DFT results

According to r²SCAN, FeYCa₈ [P-3m1] has a mean atomic volume of 39.0 Å³/atom.